LiZn in Pm-3m, no. 221 | GGA-PBEsol | ΔH_f -0.11 eV per atom
CoCu in R-3m, no. 166 | DFT-LDA (remark: doubtful: it includes the strain energy of another functional's geometry) | ΔH_f 0.16 eV per atom
BaAl2Te4 in I422, no. 97 | GGA-PBEsol | ΔH_f -0.85 eV per atom
MnP-type WP in Pnma | rSCAN (remark: doubtful: it includes the strain energy of another functional's geometry) | ΔH_f -0.41 eV per atom
AgCuAl in R3m, no. 160 | PET-MAD-S 1.6 (machine-learned potential) | ΔH_f -0.01 eV per atom
Na4Li2CdCl8 in I4/mmm, no. 139 | GGA-PBE | ΔH_f -1.69 eV per atom
HfTiGe2Si2 in C2, no. 5 | DFT-LDA (remark: doubtful: it includes the strain energy of another functional's geometry) | ΔH_f -0.53 eV per atom
Ba2CuO3 in Immm, no. 71 | MACE-MPA-0 (machine-learned potential) | ΔH_f -2.07 eV per atom
TiAlO3 in R3c, no. 161 | BLYP (remark: doubtful: it includes the strain energy of another functional's geometry) | ΔH_f -3.10 eV per atom
TaSnS4 in P2/m, no. 10 | PET-OMat-S (machine-learned potential) (remark: doubtful: it includes the strain energy of another functional's geometry) | ΔH_f -0.67 eV per atom
In2BAs3 in P3m1, no. 156 | GGA-PBEsol (remark: doubtful: it includes the strain energy of another functional's geometry) | ΔH_f 0.19 eV per atom
GaInO3 in R32, no. 155 | AM05 (remark: doubtful: it includes the strain energy of another functional's geometry) | ΔH_f -1.67 eV per atom